Simulation summary

Formula	Symmetry	Theory	Result
Y2Mg2Fe	I4/mmm	r2SCAN	electrons per atom (filled shells, Y 4d) 2.4; band centre from the Fermi level (filled shells, Y 4d) -1.42 eV; electrons per atom (filled shells, Fe 3d) 6.7; band centre from the Fermi level (filled shells, Fe 3d) -2.16 eV
triclinic Zr13Co2	P-1	r2SCAN	elastic constant (C11) 136 GPa; elastic constant (C12) 80.0 GPa; elastic constant (C13) 77.7 GPa; elastic constant (C22) 134 GPa; elastic constant (C23) 74.4 GPa; elastic constant (C33) 129 GPa